{"compound": "CuZnAuF₆", "space_group": "#15", "method": "r2SCAN", "electron effective mass mn* (density of states) [mₑ]": 8.6, "300 K effective density of conduction-band states NC [per cm³]": 6.3e+20, "spacing of the two lowest conduction bands in the spin channel of the CBM [eV]": 0.00, "effective mass (holes) [mₑ]": 43, "density of states effective mass of holes [mₑ]": 18, "effective density of states in the valence band at 300 K [per cm³]": 2e+21}
{"compound": "CoFeSbO₆", "space_group": "#163", "method": "r²SCAN+U", "electron effective mass mn* (density of states) [mₑ]": 0.75, "300 K effective density of conduction-band states NC [per cm³]": 1.6e+19, "spacing of the two lowest conduction bands in the spin channel of the CBM [eV]": 0.06, "separation between Ec↑ and Ec↓ [eV]": 0.70, "effective mass (holes) [mₑ]": 2.4, "density of states effective mass of holes [mₑ]": 3.5}
{"compound": "NaTl₂US₄", "space_group": "#10", "method": "r²SCAN+rVV10", "electron effective mass mn* (density of states) [mₑ]": 8.5, "300 K effective density of conduction-band states NC [per cm³]": 6.2e+20, "spacing of the two lowest conduction bands in the spin channel of the CBM [eV]": 0.00, "effective mass (holes) [mₑ]": 1.0, "density of states effective mass of holes [mₑ]": 1.4, "effective density of states in the valence band at 300 K [per cm³]": 4.1e+19}
{"compound": "LaCuNb₂O₇Cl", "space_group": "#55", "method": "r2SCAN", "electron effective mass mn* (density of states) [mₑ]": 2.6, "300 K effective density of conduction-band states NC [per cm³]": 1e+20, "spacing of the two lowest conduction bands in the spin channel of the CBM [eV]": 0.14, "effective mass (holes) [mₑ]": 6.7, "density of states effective mass of holes [mₑ]": 5.7, "effective density of states in the valence band at 300 K [per cm³]": 3.4e+20}
{"compound": "KUSiO₅", "space_group": "#15", "method": "r²SCAN+U", "electron effective mass mn* (density of states) [mₑ]": 10, "300 K effective density of conduction-band states NC [per cm³]": 7.9e+20, "spacing of the two lowest conduction bands in the spin channel of the CBM [eV]": 0.01, "density of states effective mass of holes [mₑ]": 38, "effective density of states in the valence band at 300 K [per cm³]": 5.9e+21, "E(VB) − E(VB−1) in the spin channel of the valence-band maximum [eV]": 0.89}
{"compound": "KBrCl", "space_group": "#12", "method": "r²SCAN+rVV10", "electron effective mass mn* (density of states) [mₑ]": 3.7, "300 K effective density of conduction-band states NC [per cm³]": 1.8e+20, "energy separation between the two lowest conduction bands [eV]": 2.65, "effective mass (holes) [mₑ]": 3.4, "density of states effective mass of holes [mₑ]": 8.1, "effective density of states in the valence band at 300 K [per cm³]": 5.8e+20}
{"compound": "Ba₂GdMoO₆", "space_group": "#12", "method": "r²SCAN+U", "electron effective mass mn* (density of states) [mₑ]": 1.8, "300 K effective density of conduction-band states NC [per cm³]": 6.2e+19, "spacing of the two lowest conduction bands in the spin channel of the CBM [eV]": 0.22, "effective mass (holes) [mₑ]": 4.3, "density of states effective mass of holes [mₑ]": 7.8, "effective density of states in the valence band at 300 K [per cm³]": 5.4e+20}
{"compound": "Li₃TaS₄", "space_group": "#215", "method": "r²SCAN+rVV10", "electron effective mass mn* (density of states) [mₑ]": 5.9, "300 K effective density of conduction-band states NC [per cm³]": 3.6e+20, "energy separation between the two lowest conduction bands [eV]": 0.00, "effective mass (holes) [mₑ]": 2.1, "density of states effective mass of holes [mₑ]": 5.0, "effective density of states in the valence band at 300 K [per cm³]": 2.8e+20}
{"compound": "C₃H₉Cl₂N₅", "space_group": "#2", "method": "r²SCAN+rVV10", "electron effective mass mn* (density of states) [mₑ]": 3.9, "300 K effective density of conduction-band states NC [per cm³]": 1.9e+20, "energy separation between the two lowest conduction bands [eV]": 0.04, "effective mass (holes) [mₑ]": 7.4, "density of states effective mass of holes [mₑ]": 7.2, "effective density of states in the valence band at 300 K [per cm³]": 4.8e+20}
{"compound": "C₄H₈Cl₂GeO₂", "space_group": "#15", "method": "r²SCAN+rVV10", "electron effective mass mn* (density of states) [mₑ]": 2.9, "300 K effective density of conduction-band states NC [per cm³]": 1.3e+20, "energy separation between the two lowest conduction bands [eV]": 0.08, "effective mass (holes) [mₑ]": 2.2, "density of states effective mass of holes [mₑ]": 3.7, "effective density of states in the valence band at 300 K [per cm³]": 1.8e+20}
{"compound": "VTe", "space_group": "P4/nmm", "method": "r²SCAN+rVV10", "electron effective mass mn* (density of states) [mₑ]": 6.7, "300 K effective density of conduction-band states NC [per cm³]": 4.4e+20, "spacing of the two lowest conduction bands in the spin channel of the CBM [eV]": 0.00, "effective mass (holes) [mₑ]": 0.41, "density of states effective mass of holes [mₑ]": 0.42, "effective density of states in the valence band at 300 K [per cm³]": 6.8e+18}
{"compound": "AcOsH₅", "space_group": "#63", "method": "r2SCAN", "electron effective mass mn* (density of states) [mₑ]": 3.2, "300 K effective density of conduction-band states NC [per cm³]": 1.5e+20, "energy separation between the two lowest conduction bands [eV]": 1.01, "effective mass (holes) [mₑ]": 2.0, "density of states effective mass of holes [mₑ]": 8.2, "effective density of states in the valence band at 300 K [per cm³]": 5.9e+20}
{"compound": "RbHgPuSe₃", "space_group": "#63", "method": "r²SCAN+rVV10", "electron effective mass mn* (density of states) [mₑ]": 5.2, "300 K effective density of conduction-band states NC [per cm³]": 3e+20, "spacing of the two lowest conduction bands in the spin channel of the CBM [eV]": 0.03, "separation between Ec↑ and Ec↓ [eV]": 0.14, "effective mass (holes) [mₑ]": 1.1, "density of states effective mass of holes [mₑ]": 0.79}
{"compound": "YBi₃Ti₃O₁₂", "space_group": "#7", "method": "r2SCAN", "electron effective mass mn* (density of states) [mₑ]": 1.7, "300 K effective density of conduction-band states NC [per cm³]": 5.4e+19, "energy separation between the two lowest conduction bands [eV]": 0.40, "effective mass (holes) [mₑ]": 2.7, "density of states effective mass of holes [mₑ]": 3.3, "effective density of states in the valence band at 300 K [per cm³]": 1.5e+20}
{"compound": "Cs2ZrMo3O12", "space_group": "C2/c", "method": "r2SCAN", "electron effective mass mn* (density of states) [mₑ]": 4.1, "300 K effective density of conduction-band states NC [per cm³]": 2.1e+20, "energy separation between the two lowest conduction bands [eV]": 0.02, "effective mass (holes) [mₑ]": 12, "density of states effective mass of holes [mₑ]": 13, "effective density of states in the valence band at 300 K [per cm³]": 1.2e+21}
{"compound": "SrCuHgF₆", "space_group": "#5", "method": "r2SCAN", "electron effective mass mn* (density of states) [mₑ]": 7.8, "300 K effective density of conduction-band states NC [per cm³]": 5.5e+20, "spacing of the two lowest conduction bands in the spin channel of the CBM [eV]": 0.00, "separation between Ec↑ and Ec↓ [eV]": 0.40, "density of states effective mass of holes [mₑ]": 20, "effective density of states in the valence band at 300 K [per cm³]": 2.2e+21}
{"compound": "Mn₅V(PO₄)₆", "space_group": "#1", "method": "r²SCAN+U", "electron effective mass mn* (density of states) [mₑ]": 1.5, "300 K effective density of conduction-band states NC [per cm³]": 4.5e+19, "spacing of the two lowest conduction bands in the spin channel of the CBM [eV]": 0.24, "separation between Ec↑ and Ec↓ [eV]": 0.47, "density of states effective mass of holes [mₑ]": 15, "effective density of states in the valence band at 300 K [per cm³]": 1.4e+21}
{"compound": "Cs3Zn(NO3)I4", "space_group": "Pnma", "method": "r²SCAN+rVV10", "electron effective mass mn* (density of states) [mₑ]": 10, "300 K effective density of conduction-band states NC [per cm³]": 7.9e+20, "energy separation between the two lowest conduction bands [eV]": 0.00, "effective mass (holes) [mₑ]": 2.7, "density of states effective mass of holes [mₑ]": 2.6, "effective density of states in the valence band at 300 K [per cm³]": 1e+20}
{"compound": "Cs4Pd(PO4)2", "space_group": "P-1", "method": "r2SCAN", "electron effective mass mn* (density of states) [mₑ]": 14, "300 K effective density of conduction-band states NC [per cm³]": 1.3e+21, "energy separation between the two lowest conduction bands [eV]": 1.72, "density of states effective mass of holes [mₑ]": 20, "effective density of states in the valence band at 300 K [per cm³]": 2.2e+21, "splitting of the top two valence bands [eV]": 0.14}
{"compound": "Ba₃MnFe₂O₈", "space_group": "#164", "method": "r²SCAN+U", "electron effective mass mn* (density of states) [mₑ]": 5.7, "300 K effective density of conduction-band states NC [per cm³]": 3.4e+20, "spacing of the two lowest conduction bands in the spin channel of the CBM [eV]": 0.29, "effective mass (holes) [mₑ]": 5.1, "density of states effective mass of holes [mₑ]": 7.9, "effective density of states in the valence band at 300 K [per cm³]": 5.6e+20}
{"compound": "Rb₂Sn₃Cl₈", "space_group": "#12", "method": "r²SCAN+rVV10", "electron effective mass mn* (density of states) [mₑ]": 0.91, "300 K effective density of conduction-band states NC [per cm³]": 2.2e+19, "energy separation between the two lowest conduction bands [eV]": 0.36, "effective mass (holes) [mₑ]": 6.2, "density of states effective mass of holes [mₑ]": 9.0, "effective density of states in the valence band at 300 K [per cm³]": 6.7e+20}
{"compound": "Na₆U₂Mo₄O₂₁", "space_group": "#2", "method": "r2SCAN", "electron effective mass mn* (density of states) [mₑ]": 23, "300 K effective density of conduction-band states NC [per cm³]": 2.8e+21, "energy separation between the two lowest conduction bands [eV]": 0.04, "effective mass (holes) [mₑ]": 14, "density of states effective mass of holes [mₑ]": 11, "effective density of states in the valence band at 300 K [per cm³]": 9.5e+20}
{"compound": "FrAuSiS₃", "space_group": "#12", "method": "r²SCAN+rVV10", "electron effective mass mn* (density of states) [mₑ]": 1.0, "300 K effective density of conduction-band states NC [per cm³]": 2.5e+19, "energy separation between the two lowest conduction bands [eV]": 0.51, "effective mass (holes) [mₑ]": 1.2, "density of states effective mass of holes [mₑ]": 1.1, "effective density of states in the valence band at 300 K [per cm³]": 3.1e+19}
{"compound": "Nb₂FeNiSn₂", "space_group": "#122", "method": "r2SCAN", "electron effective mass mn* (density of states) [mₑ]": 1.4, "300 K effective density of conduction-band states NC [per cm³]": 4.1e+19, "energy separation between the two lowest conduction bands [eV]": 0.00, "effective mass (holes) [mₑ]": 1.7, "density of states effective mass of holes [mₑ]": 6.2, "effective density of states in the valence band at 300 K [per cm³]": 3.9e+20}
{"compound": "RbAuBr2Cl", "space_group": "I4/mmm", "method": "r²SCAN+rVV10", "electron effective mass mn* (density of states) [mₑ]": 1.2, "300 K effective density of conduction-band states NC [per cm³]": 3.5e+19, "energy separation between the two lowest conduction bands [eV]": 2.72, "effective mass (holes) [mₑ]": 0.14, "density of states effective mass of holes [mₑ]": 0.64, "effective density of states in the valence band at 300 K [per cm³]": 1.3e+19}
{"compound": "CsPb(CO₃)F", "space_group": "#187", "method": "r2SCAN", "electron effective mass mn* (density of states) [mₑ]": 0.84, "300 K effective density of conduction-band states NC [per cm³]": 1.9e+19, "energy separation between the two lowest conduction bands [eV]": 1.76, "effective mass (holes) [mₑ]": 0.85, "density of states effective mass of holes [mₑ]": 1.5, "effective density of states in the valence band at 300 K [per cm³]": 4.4e+19}
{"compound": "C₁₆H₁₂FNO₅S", "space_group": "#2", "method": "r²SCAN+rVV10", "electron effective mass mn* (density of states) [mₑ]": 7.3, "300 K effective density of conduction-band states NC [per cm³]": 5e+20, "energy separation between the two lowest conduction bands [eV]": 0.00, "effective mass (holes) [mₑ]": 34, "density of states effective mass of holes [mₑ]": 9.7, "effective density of states in the valence band at 300 K [per cm³]": 7.5e+20}
{"compound": "C₁₃H₁₆N₂O₆", "space_group": "#2", "method": "r²SCAN+rVV10", "electron effective mass mn* (density of states) [mₑ]": 11, "300 K effective density of conduction-band states NC [per cm³]": 8.6e+20, "energy separation between the two lowest conduction bands [eV]": 0.03, "density of states effective mass of holes [mₑ]": 15, "effective density of states in the valence band at 300 K [per cm³]": 1.4e+21, "splitting of the top two valence bands [eV]": 0.16}
{"compound": "Cu₂NiO₄", "space_group": "#15", "method": "r²SCAN+U", "electron effective mass mn* (density of states) [mₑ]": 8.0, "300 K effective density of conduction-band states NC [per cm³]": 5.6e+20, "spacing of the two lowest conduction bands in the spin channel of the CBM [eV]": 0.06, "effective mass (holes) [mₑ]": 3.7, "density of states effective mass of holes [mₑ]": 4.0, "effective density of states in the valence band at 300 K [per cm³]": 2e+20}
{"compound": "C₁₂H₁₄N₂O₇S", "space_group": "#2", "method": "r²SCAN+rVV10", "electron effective mass mn* (density of states) [mₑ]": 21, "300 K effective density of conduction-band states NC [per cm³]": 2.3e+21, "energy separation between the two lowest conduction bands [eV]": 0.17, "effective mass (holes) [mₑ]": 3.3, "density of states effective mass of holes [mₑ]": 7.1, "effective density of states in the valence band at 300 K [per cm³]": 4.7e+20}
{"compound": "ordered In₀.₅Al₀.₅F₃", "space_group": "#163", "method": "r2SCAN", "electron effective mass mn* (density of states) [mₑ]": 0.60, "300 K effective density of conduction-band states NC [per cm³]": 1.2e+19, "energy separation between the two lowest conduction bands [eV]": 1.25, "effective mass (holes) [mₑ]": 11, "density of states effective mass of holes [mₑ]": 12, "effective density of states in the valence band at 300 K [per cm³]": 9.9e+20}
{"compound": "C₁₃H₇ClF₃NO₂S", "space_group": "#2", "method": "r²SCAN+rVV10", "electron effective mass mn* (density of states) [mₑ]": 11, "300 K effective density of conduction-band states NC [per cm³]": 9.3e+20, "energy separation between the two lowest conduction bands [eV]": 0.07, "effective mass (holes) [mₑ]": 10, "density of states effective mass of holes [mₑ]": 6.0, "effective density of states in the valence band at 300 K [per cm³]": 3.7e+20}